## AlIn2O6Sc (No. 146)
PBEsol results
a-axis length: 5.274 angstrom
c: 14.05 angstrom
crystal density: 5.851 g/cm3
mean distance to the closest neighbouring atom: 1.986 angstrom

## VZr2N3 (I4/mmm), on the lattice of HfZr2N3
PBEsol results
net spin moment: 0.28 μB/atom

## BaHf2O6Sn (No. 123)
PBEsol results
remark: doubtful
directionally averaged hole effective mass (harmonic mean): 0.831 m0

## BiLaO6ScTi (No. 6)
optB86b-vdW results
remark: doubtful: it includes the strain energy of another functional's geometry
formation enthalpy: -3.01 eV/atom

## HgTe2Zn (No. 186)
PET-OMat-S (machine-learned potential) results
average volume per atom: 33.1 Å³ per atom

## Ba2HgO4Zn (No. 123)
PBE+D3 results
elastic constant C44: 3.14 GPa
Hill-averaged Poisson ratio: 0.358
speed of sound (longitudinal, polycrystalline): 3.326 km/s
polycrystalline transverse sound velocity: 1.564 km/s
Debye temperature from elastic constants: 196.8 K

## aluminum orthotantalate (No. 65), +5.4% shear strain between [100] and [001]
PET-OMAD-S (machine-learned potential) results
E_strained − E_unstrained: 10.79 meV/atom
stress in shear: 6.187 GPa

## As2Ba2O2Zn3 (No. 139), on the lattice of Sr2Zn3As2O2
PBEsol results
remark: without LO-TO splitting
highest optical phonon frequency at Γ: 464 1/cm

## zinc germanium dinitride (No. 166)
PBEsol results
remark: doubtful
static dielectric constant: 57.2

## C6Si5Sn (No. 156), -3% uniaxial strain along [11-20]
LDA results
remark: doubtful: the gap is so narrow that the bands may be inverted
effective mass of electrons: 0.45 m0

## AlBN3Y (No. 164)
rVV10 results
electronic density of states near the Fermi level (within about 0.4 eV): 0.285 states/eV per atom

## GaNaSe2, 2D sheet
LDA (VWN) results
electronic density of states near the Fermi level (within about 0.2 eV): 1.298 states/eV per atom